| Compound | Case | Theory | Remark | Stable charge state at the VBM of 4H-SiC [e] | Stable charge state at the CBM of 4H-SiC [e] |
|---|---|---|---|---|---|
| one C atom replacing Si in the vicinity of the SiO2/4H-SiC(11-20) interface | 0.9 Å into the 4H-SiC from interface 1 | r2SCAN meta-GGA | one site in one model; shallow levels aren't counted | 0.00 | -1 |